DFT results

crystal  space group  method  shortest Fe–neighbor distance in the first coordination shell [angstrom]  distance from Fe to its farthest first-shell neighbor [angstrom]
FePS<sub>3</sub>  #12  rVV10  2.502  2.558
FeNbSe4  P2/m  rev-vdW-DF2  2.428  2.462